F_i in a-InGaZnO4 (quench rate 270 K/ps), site of a twofold-coordinated fluoride anion at charge -1, F–Ga distances of 1.97 and 2.03 Å, Fermi energy at the conduction band edge, with respect to ½F2; r2SCAN meta-GGA (remark: a learned potential made the glass; not checked against measurements; one site in one model); formation energy at charge -1 -3.53 eV
atomic H adsorbed on Ru(10-15); RPBE//rev-vdW-DF2 (remark: the same calculation in rev-vdW-DF2 missed its lab check); formation energy w.r.t. H2 gas -0.53 eV
peroxide defect (q = +2) formed by hole self-trapping in amorphous In-Zn oxide with In:Zn = 2:1, on atoms within a few Å of an O site at the top of the valence band, originally bonded to Zn at 1.89 Å, In at 2.05 Å, Zn at 2.10 Å, In at 2.19 Å, Fermi level at the conduction band minimum, against the perfect film; HSE06 (relaxed in HSE06) (remark: a learned potential made the glass; not checked against measurements, and a related check on crystals missed; one site in one model; includes a lasting rearrangement of the glass); formation energy at charge +2 2.39 eV
H interstitial near the interfaces of a ZrO2/SiO2/Si(001) gate stack, 1.7 Å into the amorphous SiO2 from interface 1, the upper (001) face of Si against SiO2, bonded to 1 O at charge +1, bonded to 1 Si at charge -1, Fermi level at the VBM of Si, against H2 molecules; HISS (remark: one site in one model; not converged with the cell's size; its depth differs with its charge; not checked against measurements); formation energy of the defect with charge q = -1 2.15 eV
substitutional nitrogen impurity (N_O) in amorphous In-Ga-Zn-O of composition In:Ga:Zn = 1:3:2, O site originally coordinated by three Ga (1.86, 1.87, 2.19 Å) and one In (2.30 Å), EF at the CBM, referenced to ½N2 and ½O2; HSE06 (relaxed in HSE06) (remark: a learned potential made the glass; not checked against measurements, and a related check on crystals missed; one site in one model); formation energy at charge 0 4.93 eV; formation energy at charge -1 3.52 eV
O interstitial in amorphous Ga-Zn-O (Ga:Zn = 1:1), at a site where it rests at charge 0 as a peroxide ion, with O bonded to Zn at 1.99 Å, Ga at 2.01 Å, and O bonded to Ga at 1.89 Å, Fermi level at the conduction band minimum, against ½O2; HISS (remark: a learned potential made the glass; not checked against measurements, and a related check on crystals missed; one site in one model); formation energy at charge 0 0.98 eV
CH2NH2 adsorbed on Co/Si-terminated CoSi2(110); optB88-vdW//rev-vdW-DF2 (remark: the same calculation in rev-vdW-DF2 missed its lab check); formation energy E_f with respect to gaseous CH4, NH3 and H2 0.14 eV
SiOCH3 adsorbed on the Si-terminated HfSi(210) surface (b < c < a); optB88-vdW//rev-vdW-DF2 (remark: the same calculation in rev-vdW-DF2 missed its lab check); reaction energy of formation from gaseous CH4, H2O, SiH4 and H2 -0.24 eV
near-interface V_N, Si3N4 on the polar faces of Al0.25Ga0.75N, 0.8 Å into the Al0.25Ga0.75N from interface 2, the N face, (000-1), of Al0.25Ga0.75N against Si3N4, at a site bonded to 3 Ga + 1 Si, Fermi level at the VBM of Al0.25Ga0.75N, against N2 molecules; HISS (remark: one site in one model; not converged with the cell's size; not checked against measurements); formation energy of the defect with charge q = -3 17.94 eV
cyclo[CH2CH2CH2CH2CH2CH] surface species on cobalt (0001); r2SCAN+rVV10//rev-vdW-DF2 (remark: the same calculation in rev-vdW-DF2 missed its lab check); formation energy relative to CH4(g) and H2(g) 4.47 eV
fluorine substituting for oxygen in amorphous In2O3, O site with O–In bonds of 2.09, 2.14 and 2.17 Å before defect formation, εF at the CBM, μ = ½E(F2) and ½E(O2); r2SCAN meta-GGA (remark: a learned potential made the glass; not checked against measurements; one site in one model); formation energy at charge +1 -2.04 eV
CH3CH2CH2CH on the Al/Rh-terminated (110) surface of RhAl; rev-vdW-DF2 (remark: this method missed its lab check); formation energy relative to CH4(g) and H2(g) 2.95 eV
Ir(CH2CHCH2) adsorbed on Si-terminated IrSi(011) (axes b < a < c); rev-vdW-DF2 (remark: this method missed its lab check); reaction energy of formation from solid iridium, gaseous CH4 and gaseous H2 2.35 eV
CNH adsorbed on Si-terminated C49-TiSi2(021) (axes a < c < b); RPBE//rev-vdW-DF2 (remark: the same calculation in rev-vdW-DF2 missed its lab check); formation energy E_f with respect to gaseous CH4, NH3 and H2 2.49 eV
V_O near the a-Al2O3/a-InGaZnO4 interface, site with 1 Al, 1 Ga and 1 Zn neighbors in amorphous InGaZnO4, 0.2 Å away from interface 1, electron chemical potential at the a-InGaZnO4 VBM, with respect to O2 molecules; r2SCAN meta-GGA (remark: one site in one model; not checked against measurements); formation energy of the defect with charge q = +1 2.52 eV; formation energy of the defect with charge q = 0 3.76 eV
NH2NH adsorbed on Ir(111) with a precoverage of 3.9 NH nm⁻², slab area 1.03 × 10⁻¹⁴ cm² per cell; optB88-vdW//rev-vdW-DF2 (remark: the same calculation in rev-vdW-DF2 missed its lab check on clean surfaces; the layer has a lower arrangement that the search missed; the search may have missed a lower arrangement of the layer); formation energy relative to NH3(g) and H2(g) 1.21 eV; coverage-induced change in adsorption energy from the clean surface (positive if weaker) 0.80 eV
Al(N(CH3)2)(Me-amd) adsorbed on Al/Co-terminated CoAl(110), Me-amd: N,N'-dimethylacetamidinate; optB88-vdW//rev-vdW-DF2 (remark: the same calculation in rev-vdW-DF2 missed its lab check); formation energy referenced to solid Al and gas-phase CH4, NH3 and H2 2.25 eV
O interstitial in amorphous In-Ga-Zn-O (In:Ga:Zn = 3:2:1), at a site where it rests at charge 0 as a peroxide ion, with O bonded to In at 2.13 Å, In at 2.27 Å, and O bonded to In at 2.23 Å, In at 2.25 Å, In at 2.34 Å, Fermi level at the conduction band minimum, against ½O2; HSE06 hybrid DFT (remark: a learned potential made the glass; not checked against measurements, and a related check on crystals missed; one site in one model); formation energy at charge 0 1.15 eV; formation energy at charge -2 -0.85 eV
HfCpN adsorbed on Hf/N-terminated HfN(100); RPBE//rev-vdW-DF2 (remark: the same calculation in rev-vdW-DF2 missed its lab check; the program warned about an electronic state); formation energy referenced to solid Hf and gas-phase CH4, NH3 and H2 5.58 eV
near-interfacial O_i defect in a heterostructure of a-Al2O3 on bixbyite In2O3(001), 1.9 Å into the amorphous Al2O3 from interface 2, bonded to 2 Al + 1 In at charge +2, bonded to 4 Al at charge -2, Fermi level at the VBM of bixbyite In2O3, against O2 molecules; r2SCAN meta-GGA (remark: one site in one model; the defect moves or rebonds away from this site; its depth differs with its charge; not checked against measurements); formation energy of the defect with charge q = +1 0.73 eV; formation energy of the defect with charge q = -1 2.61 eV
CHCHCHCHC(ads) on Ni(111); RPBE//rev-vdW-DF2 (remark: the same calculation in rev-vdW-DF2 missed its lab check); formation energy relative to CH4(g) and H2(g) 7.05 eV
Mo2N(001) slab (β phase, Mo/N termination) with MoN(CO)2 adsorbed; r2SCAN+rVV10//rev-vdW-DF2 (remark: the same calculation in rev-vdW-DF2 missed its lab check; some starts fell apart, so it may be short-lived); ΔEf (vs. Mo(s), CH4(g), H2O(g), NH3(g), H2(g)) 2.89 eV
O interstitial in amorphous In-Ga-O (In:Ga = 3:1), peroxide-type site, coordination in charge state 0: O_a (Ga 1.95 Å, In 2.22 Å), O_b (Ga 1.93 Å, In 2.33 Å), Fermi level: CBM, reference: ½O2; HISS (remark: a learned potential made the glass; not checked against measurements, and a related check on crystals missed; one site in one model); formation energy at charge 0 0.95 eV; formation energy at charge -2 -0.70 eV
CH3C(CH2)NH adsorbed on Si-terminated NiSi2(111); RPBE//rev-vdW-DF2 (remark: the same calculation in rev-vdW-DF2 missed its lab check); formation energy E_f with respect to gaseous CH4, NH3 and H2 3.26 eV